Calculated properties

## Au2V4CN (10-10) (space group P-3m1, trigonal), 12.6 Å thick layer
r2SCAN results
density of states within about 0.2 eV of the Fermi level: 0.780 states/eV per atom

## Ba2Sr2P2O (space group I4/mmm)
r2SCAN results
hole mass (harmonic mean over directions): 0.357 m_e
shear modulus (Hill average): 31.53 GPa
Young's modulus (Hill average): 78.24 GPa
elastic constant C11: 109.0 GPa
elastic constant C12: 23.47 GPa
elastic constant C13: 23.82 GPa

## Zn2CuNiPt2Ti2 (space group P-4m2, tetragonal), point defect V_{Zn}⁰, simulation box of 32 atoms
r2SCAN results
remark: doubtful
density of states within about 0.4 eV of the Fermi level: 0.696 states/eV per atom

## Na5Cl4Br (space group C2/m), (010) surface, 4.0 Å film
HISS results
computed band gap: 6.0 eV

## Zr2Hf3C2N3 (space group Cm, monoclinic), point defect V_{Zr}⁰ (next to 3 C and 3 N), vs. pure elements, 30 atoms/cell
PET-OMAD-S (machine-learned potential) results
defect formation energy: 5.6 eV

## VAl2O5 (001) (space group Cmcm, orthorhombic), 14.3 Å thick layer
vdW-DF-cx results
remark: doubtful: it includes the strain energy of another functional's geometry
surface energy: 1.4 J/m²

## Pd2LaSb2 (space group Cmme, orthorhombic)
r2SCAN results
lattice constant a: 6.625 Å
lattice constant b: 6.633 Å
lattice constant c: 10.45 Å

## matlockite-type CaHCl, point defect Lu_{Ca}, substitution level 1/8
r2SCAN+D3(BJ) results
net spin moment of the cell: 1 μB
largest spin moment on one atom: 0.124 μB

## LaCO (010) (space group C2/m, monoclinic), 5.9 Å thick layer
r2SCAN results
mean distance to the nearest neighbour: 1.947 Å
distance between the film's outermost nuclei: 4.112 Å
shortest distance between two atoms: 1.254 Å

## ZnIr3Ru2 (101) (space group P4/mmm, tetragonal), 13.1 Å thick layer
vdW-DF results
work function: 4.3 eV

## WTa3Se8 (space group Cm, monoclinic)
r2SCAN+D3(BJ) results
lattice constant a: 13.03 Å
lattice constant b: 3.410 Å
lattice constant c: 11.83 Å
density: 8.684 g/cm³
mean distance to the nearest neighbour: 2.560 Å
β of the conventional cell: 98.68 °
measured: W0.25Ta0.75Se2 (alloy, CdCl2 type, R-3m): density = 8.79 g/cm³ (powder, X-ray density)

## Ga2AlLi3O6 (space group C2/m, monoclinic), point defect Ni_{Li} (site 2 of 2), substitution level 1/12
r2SCAN results
net spin moment of the cell: 1 μB
largest spin moment on one atom: 0.938 μB